We ran PBEsol on KRbAl₂As₂O in P1̄ and found that its energy of mixing from Rb2Al2As2O and K2Al2As2O in the C2/m structure is 2.233 meV/atom.